DFT results

1. tetragonal GeO₂, Mo substitutional on Ge: HSE06 (remark: less sure for a partly filled d or f shell; a charge may not be stable; the host's gap may be too narrow) charge-state transition level (0/-) under the CBM 0.07 eV
2. oxygen interstitial (O_i) in a-In-Ga-Zn-O with In:Ga:Zn = 1:4:1, site whose q = 0 relaxed structure is a peroxide, cation distances 1.92 Å (Ga) and 1.95 Å (Ga) for one O, 2.03 Å (Ga) and 2.06 Å (Zn) for the other: HSE06 (relaxed in HSE06) (remark: a learned potential made the glass; not checked against measurements, and a related check on crystals missed; one site in one model; includes a lasting rearrangement of the glass) charge-state transition level (0/-) under the CBM 0.82 eV, charge-state transition level (-/2-) under the CBM 1.64 eV, charge-state transition level (0/2-) referenced to the VBM 1.84 eV, charge-state transition level (-/2-) referenced to the VBM 1.43 eV
3. F on O's site in amorphous Ga-Zn oxide (Ga:Zn = 1:2), mean over sites: HSE06 (remark: a learned potential made the glass; not checked against measurements; some of its traps are shallow in r2SCAN, and may ionise in a larger cell) charge-state transition level (+/-) under the CBM -0.36 eV
4. interstitial O in amorphous In-Ga oxide (In:Ga = 3:1), at a site where it rests at charge 0 as a peroxide ion, with O bonded to In at 2.16 Å, In at 2.25 Å, In at 2.45 Å, and O bonded to Ga at 2.01 Å, In at 2.10 Å: r²SCAN (remark: a learned potential made the glass; not checked against measurements, and a related check on crystals missed; the RPA puts such levels lower in energy; one site in one model) charge-state transition level (0/2-) under the CBM 0.53 eV
5. amorphous indium gallium oxide (In:Ga = 2:1 in atomic ratio) with interstitial oxygen, where the defect of charge 0 is a peroxide species, first O coordinated to Ga at 2.07 Å and In at 2.31 and 2.55 Å, second to In at 2.14 and 2.19 Å: r²SCAN (remark: a learned potential made the glass; not checked against measurements, and a related check on crystals missed; the RPA puts such levels lower in energy; one site in one model) charge-state transition level (0/2-) under the CBM 0.70 eV
6. interstitial O in amorphous In-Ga oxide (In:Ga = 1:1), at a site where it rests at charge 0 as a peroxide ion, with O bonded to Ga at 1.94 Å, In at 2.27 Å, and O bonded to Ga at 1.89 Å, Ga at 2.07 Å: DD-PBE0 (remark: a learned potential made the glass; not checked against measurements, and a related check on crystals missed; one site in one model) charge-state transition level (0/2-) under the CBM 1.02 eV, charge-state transition level (0/2-) referenced to the VBM 2.55 eV
7. hydrogen interstitial (H_i) in a-In-W-Zn-O with In:W:Zn = 3:1:2, sample #1, 155 atoms: HISS (remark: a learned potential made the glass; not checked against measurements) +1/-1 charge-state transition level measured downward from the CBM (each charge at its preferred site, non-hydride configurations excluded at -1) 0.09 eV, trap depth below EC of the (+1/-1) level, with the energetically preferred site taken for each charge 0.19 eV
8. oxygen interstitial (O_i) in a-In-Ga-Zn-O with In:Ga:Zn = 10:1:1, site hosting a peroxo group at defect charge 0, one O having In and Ga neighbors at 2.12 and 2.15 Å respectively, its partner two In at 2.17 and 2.18 Å: DD-PBE0 (remark: a learned potential made the glass; not checked against measurements, and a related check on crystals missed; a single hole may be bound too weakly; one site in one model; includes a lasting rearrangement of the glass; a lower form of another sort isn't counted) charge-state transition level (-/2-) under the CBM 1.35 eV, charge-state transition level (-/2-) referenced to the VBM 1.35 eV
9. amorphous indium tantalum oxide (In:Ta = 5:1 in atomic ratio) with interstitial hydrogen, site-averaged: HSE06 (remark: a learned potential made the glass; not checked against measurements; the RPA puts such levels lower in energy; single trapped electrons weren't searched, and may be lower in hybrids) energy below the CB edge at which the +1 and -1 charge states have equal formation energies (only the hydride counted for -1) -0.84 eV
10. H_i in a-InGaSnZnO (In:Ga:Sn:Zn = 2:1:1:2), sample average: HSE06 (remark: a learned potential made the glass; not checked against measurements; the RPA puts such levels lower in energy; some of its traps are shallow in r2SCAN, and may ionise in a larger cell) trap depth below EC of the (+1/-1) level, with the energetically preferred site taken for each charge -0.72 eV
11. fluorine substituting for oxygen in amorphous InGaZnO₄ generated with a cooling rate of 270 K/ps, threefold O site in the pristine host, with Ga at 1.80 Å and In at 2.16 and 2.17 Å: HSE06 (relaxed in HSE06) (remark: a learned potential made the glass; not checked against measurements; one site in one model; one of its charges may have a lower form; includes a lasting rearrangement of the glass) charge-state transition level (+/-) under the CBM -0.40 eV
12. F on O's site in amorphous In-Ga-Zn oxide (In:Ga:Zn = 2:3:1), at an O site originally bonded to Ga at 1.88 Å, Ga at 2.02 Å, Zn at 2.12 Å, In at 2.22 Å: r²SCAN (remark: a learned potential made the glass; not checked against measurements; one site in one model; one of its charges may have a lower form; includes a lasting rearrangement of the glass; in a larger cell the conduction band may take its electrons) charge-state transition level (+/-) under the CBM -1.20 eV
13. interstitial H in amorphous In-Ge oxide (In:Ge = 5:1), mean over samples: DD-PBE0 (remark: a learned potential made the glass; not checked against measurements; some of its traps are shallow in r2SCAN, and may ionise in a larger cell) trap depth below EC of the (+1/-1) level, with the energetically preferred site taken for each charge -0.48 eV
14. V_O in a-In-Ga-Zn-O (In:Ga:Zn = 5:1:6), site-averaged: HSE06 (relaxed in HSE06) (remark: a learned potential made the glass; not checked against measurements; the RPA puts such levels lower in energy; leaves out sites that trap nothing, so probably too deep for the whole film; some of its traps are shallow in r2SCAN, and may ionise in a larger cell) charge-state transition level (2+/0) under the CBM -0.16 eV, EC − ε(+2/0), both charge states at one site -0.05 eV
15. interstitial O in amorphous In-Ga-Zn oxide (In:Ga:Zn = 2:1:1), at a site where it rests at charge 0 as a peroxide ion, with O bonded to Ga at 2.01 Å, In at 2.18 Å, and O bonded to In at 2.20 Å, In at 2.21 Å, In at 2.60 Å: DD-PBE0 (remark: a learned potential made the glass; not checked against measurements, and a related check on crystals missed; one site in one model; includes a lasting rearrangement of the glass) charge-state transition level (0/2-) under the CBM 1.21 eV, charge-state transition level (0/2-) referenced to the VBM 2.10 eV
16. trigonal Te, B interstitial: DD-RSH-CAM (remark: an unsure finite-size correction; a lower state may be missing; spin-orbit coupling matters here, and is left out; a charge may not be stable; this method missed its lab check) charge-state transition level (+/0) under the CBM 0.22 eV, charge-state transition level (0/-) under the CBM 0.07 eV